First-principles data

Formula & Space group & Functional & Result \\
\hline
orthorhombic KHCl$_{2}$ & Pnnm, No. 58 & r2SCAN+rVV10 & density 1.70 g/cm³; energy above competing phases 35 meV/atom; cohesive energy 2.93 eV/atom \\
In2SiF6 & Fm-3m & r²SCAN & density 4.11 g/cm³; energy above competing phases 23 meV/atom; cohesive energy 4.37 eV/atom \\
Mg4Pd5As4 & P-43m & r²SCAN & density 6.75 g/cm³; cohesive energy 3.54 eV/atom; states at Fermi level 0.376 per eV per atom \\
tetragonal Hg$_{4}$BrF & I4mm, No. 107 & r2SCAN+rVV10 & density 7.78 g/cm³; energy above competing phases 246 meV/atom; cohesive energy 1.27 eV/atom \\
orthorhombic Sr$_{2}$SnTe$_{3}$ & Immm, No. 71 & r²SCAN & density 5.17 g/cm³; energy above competing phases 36 meV/atom; cohesive energy 3.69 eV/atom \\
monoclinic NaBr$_{2}$(ClO$_{2}$) & C2, No. 5 & r²SCAN & density 2.60 g/cm³; energy above competing phases 267 meV/atom; cohesive energy 2.23 eV/atom \\
tetragonal Sr$_{2}$AtBrF$_{2}$ & P4mm, No. 99 & r2SCAN+rVV10 & density 5.61 g/cm³; energy above competing phases 12 meV/atom \\
trigonal K$_{4}$H & P$\bar{3}$m1, No. 164 & r2SCAN+rVV10 & density 1.03 g/cm³; energy above competing phases 72 meV/atom; cohesive energy 1.26 eV/atom; states at Fermi level 0.49 per eV per atom \\